## BeFe₂Si (Fm3̄m, no. 225)
OFR2 results
density of electronic states g(E) within roughly 0.2 eV on either side of the Fermi level: 0.842 states/eV per atom
⟨vF⟩: 3.687 10⁵ m/s
spin polarisation in the vicinity of the Fermi level: -60.72 %
largest on-site spin moment: 0.604 μ_B

## Ag2ZnSnS2Te2 (Aem2)
GGA-PBEsol results
density of electronic states g(E) within roughly 0.4 eV on either side of the Fermi level: 0.323 states/eV per atom
E − E(Fmm2 ordering): 39.79 meV atom⁻¹

## PbSiAs₂ (I4̄2d, no. 122)
GGA-PBEsol results
V/N: 24.2 Å^3/atom

## NiSn₈ (P6̄2m, no. 189)
r²SCAN results
ΔEf: 0.12 eV atom⁻¹

## Tl2GeClBr3 (Immm)
r²SCAN results
reflectance at 589 nm: 20.52 %
refractive index n (λ = 589 nm): 2.635
extinction coefficient κ (λ = 193 nm): 1.563
threshold energy for strong absorption (10 per micrometer): 2.457 eV

## In3GaSe4 (R3m), +1% biaxial strain in the (0001) plane
PET-MAD-S 1.6+D3(BJ) (machine-learned potential) results
V/N: 28.4 Å^3/atom

## ordered Sb₂S₁.₅Se₁.₅, sheet, in-plane εxx = εyy = +1%
HSE06@PBE results
theoretical minimum vertical band gap: 1.884 eV

## C₁₀H₈N₆ (P2₁, no. 4), pressure: 1.5 GPa
LAK results
theoretical minimum vertical band gap: 4.113 eV

## ZrAl3-type MnPd₃, biaxially strained by -1.5% in the (001) plane
r²SCAN results
net magnetization: 1.23 μB/atom

## Fe₃Al₃Si (R3̄m, no. 166)
r²SCAN results
C33: 334.6 GPa
C44: 115.2 GPa
VRH Poisson's ratio: 0.228
polycrystalline longitudinal sound velocity: 8.037 km s⁻¹
speed of sound (shear waves, polycrystal): 4.772 km s⁻¹
elastic-constant Debye temperature TD: 679.5 K

## Ta₂SnS₄Se₂ (P3m1, no. 156), biaxially strained by +2.4% in the (0001) plane
rev-vdW-DF2 results
density of electronic states g(E) within roughly 0.2 eV on either side of the Fermi level: 0.771 states/eV per atom
strain-induced change in total energy: 9.851 meV atom⁻¹
direction-averaged in-plane stress σip (positive for tension): 2.706 GPa

## ordered Cd₀.₄Hg₀.₆Se₀.₄Te₀.₂S₀.₄ (Pm, no. 6)
r²SCAN results
minimum first-shell coordination distance d_min of Te: 2.796 Å
longest Te–neighbour distance in the first coordination sphere: 2.833 Å